Simulation summary

a-In-Ga-O (cation ratio In:Ga = 1:5), O atom (neighbours Ga at 1.84 Å (which has 4 O), In at 2.13 Å (5 O), In at 2.18 Å (6 O); 2.51 Å from the defect) at an O vacancy (charge 0; the missing O was bonded to 1 In and 2 Ga; nearest metals Ga at 1.5 Å, Ga at 1.7 Å, In at 2.2 Å, Ga at 3.5 Å and Ga at 3.6 Å), 1 eV broadening, energies calibrated against the measured ZnO peak
functional: r²SCAN with half a core hole
remark: not checked against measurements; a learned potential made the glass
oxygen K-edge photoabsorption cross section at peak 1 of 3: 1.15 Mb
O K-edge absorption cross section at the 2nd of 3 peaks: 0.97 Mb
oxygen K-edge X-ray absorption cross section at peak 3 of 3: 0.87 Mb